Calculated properties

* P6/mmm YSi2(10-11) on Pmc21 InGaN2(100) [wurtzite (11-20)], fit 2: r²SCAN+rVV10 shortest distance across 1.76 Å, interface dipole 0.216 eV
* I4/mmm In(101)/I-42d AgInS2(101) interface: r²SCAN+rVV10 shortest distance across 2.64 Å, interface dipole -1.16 eV
* P4/nmm BiOCl(001)/P-43m Cu3NbSe4(100) interface: r²SCAN+rVV10 shortest distance across 2.36 Å
* Fm-3m YH2(111) on P-3m1 MgCl2(0001): r²SCAN+rVV10 shortest distance across 3.11 Å, interface dipole 0.796 eV
* P-3m1 Ta2C(10-10)/Fm-3m SrS(100) interface, lattice match 2: r²SCAN+rVV10 shortest distance across 2.50 Å, interface dipole 1.72 eV
* I41/amd TiO2(112)/Cmc21 Bi2SiO5(100) interface: r²SCAN+rVV10 shortest distance across 2.02 Å, interface dipole 0.548 eV
* P63/m Ti3Se4(10-10)/Fm-3m Mg2Si(110) interface: r²SCAN+rVV10 shortest distance across 2.64 Å, interface dipole -0.0163 eV
* I4/mcm Mo2B(001)/Fm-3m CaS(100) interface: r²SCAN+rVV10 shortest distance across 2.55 Å, interface dipole 2.46 eV
* Im-3m W(110) on R3m InGaZnO4(11-20): r²SCAN+rVV10 shortest distance across 1.92 Å, interface dipole 1.06 eV
* P-6m2 NbN(10-10) on F-43m CuI(110): r²SCAN+rVV10 shortest distance across 1.93 Å, interface dipole 0.617 eV
* Fm-3m Cu(110)/Fm-3m Rb2TeCl6(110) interface: r²SCAN+rVV10 shortest distance across 2.24 Å, interface dipole 0.594 eV
* Pm-3m LaZn(110)/Fm-3m CdF2(110) interface: r²SCAN+rVV10 shortest distance across 2.36 Å, interface dipole -0.757 eV
* Cmcm NiB(010)/Ia-3 In2O3(110) interface: r²SCAN+rVV10 shortest distance across 2.03 Å, interface dipole 0.552 eV
* I4/mcm CuAl2(101)/Fm-3m MgO(100) interface, lattice match 2: r²SCAN+rVV10 shortest distance across 1.91 Å, interface dipole 2.02 eV
* Fm-3m Pt(110)/P-4m2 Ga2AsP(100) [zincblende (110)] interface: r²SCAN+rVV10 shortest distance across 2.20 Å, interface dipole 0.879 eV
* P63/mmc Ti2GaN(0001)/4H SiC(10-10) interface: r²SCAN+rVV10 shortest distance across 2.08 Å, interface dipole 0.220 eV
* P63/mmc Co(0001)/Pnnm CaCl2(010) interface: r²SCAN+rVV10 shortest distance across 2.46 Å, interface dipole 0.249 eV
* Imm2 Cu2GeTe3(010)/F-43m GaSb(110) interface: r²SCAN+rVV10 shortest distance across 2.53 Å, interface dipole -0.0289 eV
* Fm-3m Ag(100)/Pm-3m SrTiO3(100) interface: r²SCAN+rVV10 shortest distance across 2.43 Å, interface dipole 0.341 eV
* P42/mnm CrO2(100) on I41/amd Mo2N(101), fit 3: r²SCAN+rVV10 shortest distance across 2.00 Å
* Fm-3m Au(110)/C2/c LiTa3O8(110) interface: r²SCAN+rVV10 shortest distance across 2.37 Å, interface dipole 1.21 eV
* P42/nmc HfO2(001)/P42/mnm GeO2(100) interface, lattice match 2: r²SCAN+rVV10 shortest distance across 1.77 Å
* P-3m1 Ta2C(01-11)/Fm-3m CaO(100) interface, lattice match 2: r²SCAN+rVV10 shortest distance across 2.01 Å, interface dipole 2.84 eV
* Pm-3m PaIr3(100) on Fm-3m MgO(100): r²SCAN+rVV10 shortest distance across 2.23 Å, interface dipole 2.72 eV